First-principles data

Task: estimate the DFT (PBE) result for LaMgIr2Si (P4/nmm).
Answer: density ρ 9.73 g/cm³, cohesive energy per atom 5.66 eV per atom and electronic DOS g(E_F) 0.64 per eV per atom

Q: What does r2SCAN meta-GGA give for As1 Au1 K2 (C2/c)?
A: The density ρ is 4.43 g/cm³ and the cohesive energy per atom is 2.59 eV per atom.

Q: What does r2SCAN meta-GGA give for Ag3 Bi2 Li1 O6 (C2)?
A: The density ρ is 7.47 g/cm³, the energy relative to the most stable decomposition products is 17 meV atom⁻¹ and the cohesive energy per atom is 3.53 eV per atom.

Task: estimate the r2SCAN+rVV10 result for jacutingaite-type HgPd₂Se₃.
Answer: density ρ 8.71 g/cm³, energy relative to the most stable decomposition products -27 meV atom⁻¹, cohesive energy per atom 3.33 eV per atom and electronic DOS g(E_F) 0.14 per eV per atom

Q: What does DFT (PBE) give for B1 Ge3 Ta4 V1 (Cmcm)?
A: The density ρ is 12.30 g/cm³, the cohesive energy per atom is 6.56 eV per atom and the electronic DOS g(E_F) is 0.55 per eV per atom.

Task: estimate the vdW-DF-cx result for Li1 N1 Sn1 (P3m1).
Answer: density ρ 5.17 g/cm³ and energy relative to the most stable decomposition products 18 meV atom⁻¹

Q: What does r2SCAN meta-GGA give for O6 Th1 Zr2 (P3̄1m)?
A: The density ρ is 6.59 g/cm³ and the cohesive energy per atom is 7.58 eV per atom.

Task: estimate the r2SCAN+rVV10 result for GdMgNi3Pt (R3m).
Answer: density ρ 10.25 g/cm³, energy relative to the most stable decomposition products 5 meV atom⁻¹, cohesive energy per atom 5.02 eV per atom and electronic DOS g(E_F) 0.51 per eV per atom

Q: What does r2SCAN meta-GGA give for ilmenite-type LiNbO₃ (R3̄)?
A: The density ρ is 4.41 g/cm³ and the cohesive energy per atom is 6.07 eV per atom.
In experiments on LiNbO3 (ilmenite, R3c), the density is 4.628 g/cm³ (single crystal).

Q: What does r2SCAN meta-GGA give for Ac1 B4 Ir4 (P4₂/n)?
A: The density ρ is 14.28 g/cm³, the energy relative to the most stable decomposition products is -2 meV atom⁻¹, the cohesive energy per atom is 6.89 eV per atom and the electronic DOS g(E_F) is 0.27 per eV per atom.

Q: What does r2SCAN+U+rVV10 give for NbVBr2Cl2 (P2/c)?
A: The density ρ is 4.42 g/cm³ and the energy relative to the most stable decomposition products is 233 meV atom⁻¹.

Q: What does r2SCAN+D4 give for P4S5I2 (P1)?
A: The density ρ is 2.68 g/cm³.

Task: estimate the r2SCAN meta-GGA result for Ga2 Ru3 W1 (Cmcm) (ISPIN = 1).
Answer: density ρ 12.42 g/cm³, cohesive energy per atom 5.73 eV per atom and electronic DOS g(E_F) 0.087 per eV per atom

Task: estimate the r2SCAN meta-GGA result for Eu2 O4 Si1 (Fddd).
Answer: density ρ 6.32 g/cm³ and cohesive energy per atom 6.11 eV per atom
Measurements on Eu2 O4 Si1 (monoclinic, P21/c) find a density of 6.67 g/cm³ (single crystal, 293 K).

Task: estimate the r2SCAN meta-GGA result for K5 Ni2 O6 (C2/m).
Answer: density ρ 3.10 g/cm³, energy relative to the most stable decomposition products 29 meV atom⁻¹ and cohesive energy per atom 3.66 eV per atom

Q: What does r2SCAN+rVV10 give for LiBO2 (P21/c)?
A: The density ρ is 2.31 g/cm³, the energy relative to the most stable decomposition products is 32 meV atom⁻¹ and the cohesive energy per atom is 5.98 eV per atom.
In experiments on LiBO2 (P21/c), the density is 2.18 g/cm³.

Task: estimate the r2SCAN meta-GGA result for Mg1 Zr1 (P6̄m2).
Answer: density ρ 4.30 g/cm³, energy relative to the most stable decomposition products 88 meV atom⁻¹, cohesive energy per atom 3.61 eV per atom and electronic DOS g(E_F) 0.55 per eV per atom

Q: What does r2SCAN+rVV10 give for Ba1 Be2 P2 (I4/mmm)?
A: The density ρ is 4.03 g/cm³, the energy relative to the most stable decomposition products is -175 meV atom⁻¹ and the cohesive energy per atom is 4.30 eV per atom.

Q: What does r2SCAN+rVV10 give for As4 Li2 Mg2 Mn3 (I4̄2m)?
A: The density ρ is 3.98 g/cm³, the energy relative to the most stable decomposition products is 25 meV atom⁻¹ and the cohesive energy per atom is 3.33 eV per atom.

Task: estimate the r2SCAN meta-GGA result for As4 Pa1 Rh6 (P6̄m2).
Answer: density ρ 11.03 g/cm³, energy relative to the most stable decomposition products 52 meV atom⁻¹, cohesive energy per atom 5.22 eV per atom and electronic DOS g(E_F) 0.67 per eV per atom

Task: estimate the r2SCAN meta-GGA result for LiBiCr2O6 (Imm2).
Answer: density ρ 6.63 g/cm³, cohesive energy per atom 4.67 eV per atom and electronic DOS g(E_F) 0.321 per eV per atom

Task: estimate the r2SCAN+rVV10 result for Ag2 Cs1 F5 (C2/c).
Answer: density ρ 5.17 g/cm³, energy relative to the most stable decomposition products 48 meV atom⁻¹ and cohesive energy per atom 3.23 eV per atom

Task: estimate the r2SCAN+rVV10 result for Bi2 La1 Pd1 (P4/nmm).
Answer: density ρ 10.17 g/cm³, energy relative to the most stable decomposition products 4 meV atom⁻¹, cohesive energy per atom 4.26 eV per atom and electronic DOS g(E_F) 0.67 per eV per atom

Q: What does r2SCAN meta-GGA give for B1 Cu3 Se3 (R3)?
A: The density ρ is 5.49 g/cm³, the energy relative to the most stable decomposition products is 185 meV atom⁻¹ and the cohesive energy per atom is 3.66 eV per atom.